DFT results

ZrN (space group Fm-3m), in uniaxial strain normal to (111), lateral lattice held by DFT (r2SCAN) (remark: past the first instability in r2SCAN) → length of the most stretched Zr–N bond at 36% tensile strain 2.598 angstrom, length of the most stretched Zr–N bond at 39% tensile strain 2.625 angstrom, length of the most stretched Zr–N bond at 42% tensile strain 2.653 angstrom, length of the most stretched Zr–N bond at 45% tensile strain 2.681 angstrom, length of the most stretched Zr–N bond at 48% tensile strain 2.710 angstrom, length of the most stretched Zr–N bond at 51% tensile strain 2.739 angstrom